First-principles data

Compound; Functional; Average segregation energy per defect [eV]; GB energy [J m-2]; Grain boundary expansion [Å]
a Σ5 twist (100) grain boundary in Cu with S for its tight atom; PET-MAD (a learned potential); 0.0563; 0.849; 0.724